Q: What does r2SCAN+rVV10 give for the reaction [C4H9S]* + MoO2Cl2 → Cl* + [C4H9S]MoO2Cl* at a full inhibitor layer of butanethiol (bound by BuSH → C4H9S* + ½ H2; 5.7 per nm²) on bare ruthenium(0001) (1.57 nm² cell) (remark: not checked against measurements; the separated products may be too high)?
A: The ΔE, separated reactants → separated products is 1.38 eV.

Q: What does r²SCAN give for bcc Mo Σ5 (310)[001] symmetrical tilt grain boundary with Ni impurity (one solute atom per 0.78 nm²) (remark: not checked against measurements)?
A: The E_seg^FS (substitutional site in bulk Mo → most stable site on either fracture surface, negative = bound) is -1.52 eV.

Q: What does transition-state theory on HSE06-D3(BJ)//r2SCAN+rVV10 give for the reaction [C4H9O3P]H* + Mo(NtBu)2(NMe2)2 → [C4H9O3P]Mo(NtBu)2(NMe2)* + HNMe2 (Mo(NtBu)2(NMe2)2 = bis(tert-butylimido)bis(dimethylamido)molybdenum) at a full inhibitor layer of butylphosphonic acid (bound by BuPO3H2 + OH* → PC4H10O3* + H2O; 5.4 per nm²) on amorphous Al2O3 with 7.2 OH per nm² (1.11 nm² cell, gas at 10 Pa) (remark: not checked against measurements; crowded by its periodic images; one patch of a glass that a learned potential made; the reference layer relaxed to a lower form; the slab has a lower form; with estimated vibrations)?
A: The Arrhenius activation energy of the reaction from the adsorbed state at 250 °C is 1.29 eV and the lg(k/s⁻¹) for the reaction starting from the adsorbed state, 250 °C is 0.1.

Task: estimate the HSE06 on r2SCAN geometries result for an In atom (bonded to 5 O; 3.54 Å from the defect) at an O vacancy (charge +2; the missing O was bonded to 3 In and 1 Ga; nearest metals In at 2.0 Å, In at 2.2 Å, Ga at 2.8 Å, In at 2.8 Å and In at 3.5 Å) in amorphous phase of InGaZnO₄ (270 K/ps quench) (remark: such values missed their lab check, which had only other elements; a learned potential made the glass; the structure isn't a minimum in HSE06; includes a lasting rearrangement of the glass).
Answer: indium-115 quadrupolar coupling C_Q 157 MHz

Q: What does r2SCAN+rVV10 on rev-vdW-DF2 geometries give for an ordered monolayer of the thiol C8H18S (R-SH → RS* + ½ H2, R = octyl) on (100) face of bare copper (3.94 molecules per nm², 1 per cell) (remark: not checked against measurements)?
A: The work function of the unfunctionalized surface is 4.66 eV.

Task: estimate the rev-vdW-DF2 result for breakdown of CH₃NH already adsorbed on Hf/N-terminated HfN(100) into CH₃* and NH* (remark: this method missed its lab check; the program warned about an electronic state).
Answer: activation barrier relative to the adsorbed reactant 2.13 eV

Q: What does r2SCAN+rVV10 give for SiH3(NiPr2) adsorbed on hydroxylated bixbyite Y2O3(111), with 3.1 bridging OH per nm² (coverage 0.52 per nm², intact)?
A: The surface preparation energy (distortion to the adsorption geometry) is 0.57 eV, the adsorbate preparation energy is 1.96 eV, the interaction energy between the deformed adsorbate and the deformed surface is -3.99 eV and the nonlocal correlation contribution to the adsorption energy (dispersion) is -0.50 eV.

Q: What does r²SCAN give for an O atom (bonded to 2 In and 2 Ga; to 1 In and 2 Ga without the defect; 2.63 Å from the defect) at an O vacancy holding one H (charge -1; as H on metal; the missing O was bonded to 1 In and 2 Ga; nearest metals Ga at 1.7 Å, Ga at 1.9 Å, In at 2.0 Å, In at 3.2 Å and Ga at 3.2 Å) in amorphous In-Ga-O with In:Ga = 3:1 (remark: not checked against measurements; a learned potential made the glass; it may ionize in a larger cell; metals trap two of the electrons, and in HSE06 such forms are almost never as stable as charge +1; without the cell's charged background, about 0.2 eV higher per unit of positive charge; with the core hole its sign may differ)?
A: The O 1s XPS binding energy shift (initial-state approximation) referenced to the mean of all O sites in the defect-free film is 0.43 eV and the initial-state contribution to the O 1s binding energy shift, referenced to the same atom with no defect present is 0.01 eV.

Q: What does HSE06-D3(BJ)//r2SCAN+rVV10 give for the reaction SnH* + F* + SiH4(g) → SnH2* + SiH3F(g) at a top Sn atom (originally bonded to 5 O and 1 F) on fluorinated rutile SnO2(110), with 9.3 F per nm² (1.29 nm² cell) (remark: not checked against measurements; a state may be metastable; sensitive to the slab's thickness)?
A: The ΔE_uptake of the ligand is 1.25 eV.

Q: What does PBE0-D3(BJ)//ωB97X-D3(BJ) give for the gas-phase DEA channel Zn(SiCl₃)Cl + e⁻ → ZnCl⁻ + SiCl₃ (remark: not checked against measurements)?
A: The thermochemical reaction threshold ΔE(0 K) is 0.89 eV.

Task: estimate the r2SCAN with a full core hole result for an O atom (neighbours Zn at 1.98 Å (which has 5 O), In at 2.13 Å (6 O), In at 2.15 Å (6 O), In at 2.22 Å (7 O)) in amorphous mixed oxide of indium, gallium and zinc in the atomic proportions 10:1:1 (defect-free, quenched sample 3, 1 eV broadening, energy scale calibrated to ZnO's measured peak) (remark: such values missed their lab check; a learned potential made the glass).
Answer: onset energy of the oxygen K-edge NEXAFS spectrum at the 0.25 Mb level 531.75 eV, O K-edge absorption centroid position in the 528–548 eV window 538.65 eV, location of the 1st of 2 maxima in the O K-edge absorption cross-section 534.2 eV and O K-edge NEXAFS peak energy (2nd peak out of 2) 539.4 eV

Task: estimate the ωB97M-V//ωB97X-D3(BJ) result for the gas-phase dissociation RhO3⁺ → RhO2⁺ + O (remark: not checked against measurements; a ground state's spin is unsure; spin-contaminated).
Answer: 0 K dissociation energy 1.45 eV

Q: What does r2SCAN-D4/SMD//B3LYP-D4 give for the aqueous reaction HBr + Hf(OH)3(OHf(OH)3) → HfBr(OH)3 + Hf(OH)4 (undissociated molecules at 1 mol/L in pure water, no explicit solvent) (remark: checked against only a few measurements)?
A: The free energy of reaction ΔGr (T = 25 °C) is -34.7 kJ/mol.

Task: estimate the PBE0-D3(BJ) result for the gas-phase reaction Ge(OEt)4 → Ge(OH)(OEt)3 + C2H4 (remark: not checked against measurements).
Answer: ΔH‡_298K for a single step 251.2 kJ/mol and one-step entropy change on activation at 298 K and 1 bar 13 J/(mol K)

Task: estimate the transition-state theory on rev-vdW-DF2//r2SCAN+rVV10 (no better than guessing on published processes) result for the initial uptake of bis(cyclopentadienyl)dimethylhafnium after the inhibitor trimethoxy(propyl)silane (100 Pa; a full layer wherever it stays) on clean W(110) surface versus an a-SiO₂ surface with 4.1 OH groups per nm² (precursor at 10 Pa) (remark: this method missed its lab check on sticking probabilities; first steps on ideal surfaces, not a film's selectivity; one patch of a glass that a learned potential made; the limits are for a further step that takes 1 s or no time; the slab has a lower form; this approach missed its lab check on selectivity).
Answer: lower bound on the uptake rate on W(110) relative to that on SiO₂ at 150 °C, as log10 -19.7 and log10(uptake rate on W(110) / uptake rate on SiO₂) at 150 °C, upper limit -17.0

Q: What does harmonic transition-state theory on optB88-vdW//rev-vdW-DF2 give for the reaction Al(CH3)2(Cp)* → Al(CH3)2* + (Cp)* on Al/Ni-terminated NiAl(110) (remark: the same calculation in rev-vdW-DF2 missed its lab check on barriers; no saddle was found on the path)?
A: The log10 of the reverse rate coefficient in s⁻¹ per surface site at 300 °C, for unit coverages of the reacting species is 10.0 and the log10 of the reaction probability per incident gas molecule at 300 °C is 0.0.

Q: What does r2SCAN + spin-orbit coupling + a Boltzmann size-effect model give for YCo2B2 (I4/mmm) (averaged over orientations, single crystal with fully diffuse surfaces) (remark: not checked against measurements; its bulk resistivity comes from a calculation that missed its lab check)?
A: The resistivity at 295 K for a film thickness of 5 nm is 27.9 μΩ-cm, the resistivity at 295 K for a film thickness of 10 nm is 20.5 μΩ-cm, the resistivity at 295 K for a film thickness of 20 nm is 16.6 μΩ-cm and the resistivity at 295 K for a film thickness of 50 nm is 14.2 μΩ-cm.

Q: What does RPBE on rescaled PBEsol geometries give for the square-microfaceted, densely packed step (type A) on the (111) surface, terminated by N atoms, of TiN (No. 225) (unreconstructed, one layer high, from the vicinal (223) surface with terraces 12.0 Å wide, lowest-energy edge termination in PBEsol at midway chemical potentials, whose least coordinated atom is N with 3 neighbours, with 0.33 fewer N atoms per period than the crystal and its terraces would have) (remark: such dipoles came out smaller than the few measured ones)?
A: The step dipole moment per repeat unit (positive when it reduces the work function) is 1.023 D.

Task: estimate the ωB97X-D3(BJ) result for gaseous ZrCl3(StBu)⁺ (doublet, cation of: (tert-butanethiolato)trichlorozirconium).
Answer: minimum Zr–Cl distance between central atom and ligand 2.271 Å, maximum centre-to-ligand Zr–Cl distance 2.288 Å, Zr–S interatomic distance 2.605 Å, smallest Cl–Zr–Cl bond angle 111 deg, maximum bond angle θ(Cl-Zr-Cl) 116 deg and minimum Cl-Zr-S angle 98 deg

Task: estimate the HSE06 result for the Scᵢ defect in Si-I (net spin 1 μB at charge +2 and 2 μB at charge +1) (remark: the spin is unsure; from an extrapolated curve; such barriers missed their lab check, and real ones can be far lower).
Answer: ΔEb for electron capture, q = +2 (classical, from potential energy curves along the configuration coordinate) 1.38 eV and classical barrier for hole capture at charge state +1 (configuration-coordinate diagram) 1.20 eV

Task: estimate the r2SCAN + Landauer transport result for molybdenum incorporated on the ruthenium sublattice at the Σ5 (310) symmetric tilt grain boundary about [001] in CsCl-type RuAl (3.55 solute atoms per nm²) (remark: this method missed its lab check on pure metals' clean boundaries; may not be converged).
Answer: ΔRA relative to the clean boundary 0.47 fΩ m², specific resistance (resistance × area) 2.87 fΩ m², mean electron reflectance 78.9 % and Landauer conductance per unit area 0.2754 ×10¹⁵ S/m²

Task: estimate the r2SCAN + spin-orbit coupling result for Ru₂B₃ (No. 194) (remark: not checked against measurements).
Answer: spin-summed Fermi surface area 20.7 Å⁻², average Fermi velocity 7.21 ×10⁵ m/s and N(EF) 0.187 states/(eV atom)

Task: estimate the PBE0-D3(BJ)/SMD//B3LYP-D4 result for aqueous Si-N acid hydrolysis of Si(NHSiH₃)₂F-NHSiH₃ (SiN cluster model) with H₃O⁺ (3 further explicit waters, etchant at 1 mol/L, associative path) (remark: this method missed its lab check).
Answer: relative Gibbs energy of intermediate 3 (adduct, 25 °C, separated reactants = 0) 9.9 kJ/mol, ΔG(isolated reactants → Si–N cleavage TS4) at 25 °C 24.2 kJ/mol and G(product complex) − G(separated reactants) at 25 °C -28.8 kJ/mol

Q: What does binary-encounter-Bethe (BEB) theory on Hartree-Fock orbitals with an ωB97M-V threshold give for gaseous Si(NMe2)(OMe)3 (name: (dimethylamino)trimethoxysilane) (remark: not checked against measurements)?
A: The 70 eV total electron ionisation (EI) cross-section is 22.2 Å², the 100 eV total electron ionisation (EI) cross-section is 22.2 Å², the 200 eV total electron ionisation (EI) cross-section is 18.2 Å², the 500 eV total electron ionisation (EI) cross-section is 11.0 Å² and the 1000 eV total electron ionisation (EI) cross-section is 6.71 Å².

Task: estimate the ωB97M-V//r2SCAN+rVV10 result for AlMe3 adsorbed on bare anatase TiO2(001) (coverage 0.78 per nm², intact) (remark: not checked against measurements; the real surface's reconstruction is left out; counts from the monomer, though the vapour can be largely dimers; at best metastable, as a reacted form is lower in r2SCAN+rVV10; a bond of the surface opens).
Answer: adsorbate binding energy Eb (more negative = stronger binding) -2.47 eV

Task: estimate the r²SCAN result for an O atom (bonded to 4 In; 3.08 Å from the defect) at interstitial H (charge +1; as a hydroxyl; nearest metals Zn at 2.3 Å, Zn at 2.6 Å, Zn at 2.7 Å, In at 2.8 Å and In at 2.8 Å) in amorphous In-Ga-Zn oxide (In:Ga:Zn = 4:2:3) (remark: not checked against measurements; a learned potential made the glass; without the cell's charged background, about 0.2 eV higher per unit of positive charge; with the core hole its sign may differ).
Answer: O 1s XPS binding energy shift (initial-state approximation) referenced to the mean of all O sites in the defect-free film 0.46 eV and initial-state contribution to the O 1s binding energy shift, referenced to the same atom with no defect present 0.20 eV

Task: estimate the DLPNO-CCSD(T)/CBS//B3LYP-D4 plus ωB97M-V/SMD solvation result for the aqueous GeH(GeH₃)₂–H + H2O reaction (Ge–H cleavage, germanium cluster model) (no further explicit waters, etchant at 1 mol/L, direct path with no adduct) (remark: this method missed its lab check).
Answer: free energy of the pre-reaction complex with respect to the isolated reactants at 25 °C 12.8 kJ/mol, ΔG‡ vs. separated reactants (Ge–O formation, Ge–H cleavage, H transfer, 25 °C) 229.9 kJ/mol and G(product complex) − G(separated reactants) at 25 °C 22.3 kJ/mol

Q: What does rev-vdW-DF2 give for a parallel bilayer of ZrSe2 on GaSe in AbbA BcA stacking (sites lettered from the bottom, anions in capitals, strained to a common lattice) (remark: not checked against measurements)?
A: The Ev vs. top-surface vacuum level is -5.786 eV and the conduction band edge with respect to the vacuum level above the slab is -5.356 eV.

Task: estimate the rev-vdW-DF2 result for adsorbed Al(CH₃)₂Cl₂ on Al-terminated Al₃Ti(110).
Answer: Bader net charge Q_ads -0.94 e, work function shift on adsorption at 1 adsorbate per 1.4 nm² 0.23 eV and upper end of the adsorbate's harmonic vibrational spectrum 3014 1/cm

Task: estimate the optB86b-vdW result for a stack of MoSe2, MoSe2 and WSe2 (bottom to top) in AbA BcB CbC stacking (sites lettered from the bottom, anions in capitals, strained to a common lattice) (remark: not checked against measurements).
Answer: theoretical energy band gap 1.05 eV

Q: What does ωB97M-V//ωB97X-D3(BJ) give for the gas-phase dissociation RhCp(C2Me2)(CO)⁺ → RhCp(CO)⁺ + MeC≡CMe (C2Me2: 2-butyne) (remark: not checked against measurements)?
A: The 0 K dissociation energy is 1.82 eV.

Q: What does TASK on r2SCAN geometries give for SnO₂ (P42/mnm) heavily doped with P to 1.7×10²¹ cm⁻³ (6.25% substitution of Sn) (periodic array of neutral dopants, at the undoped r2SCAN lattice, no spin-orbit coupling) (remark: the same calculation in HSE06 missed its lab check)?
A: The rigid-band blue shift of the absorption edge of the undoped host at the same electron density is 1.736 eV, the Drude effective mass of the dopant-free host with as many conduction electrons, modelled with rigid bands is 0.458 m_e and the unscreened free-carrier plasma energy from rigid filling of the undoped host's conduction bands to the same electron concentration is 2.28 eV.